BaIn₂Bi₂ (P6₃/mmc, No. 194)
functional: DFT-r2SCAN
modulus of elasticity in shear: 19 GPa
elastic modulus: 48 GPa

Hg₂TiSe₂ (P-3m1, No. 164)
functional: r2SCAN+rVV10
modulus of elasticity in shear: 15 GPa
elastic modulus: 39 GPa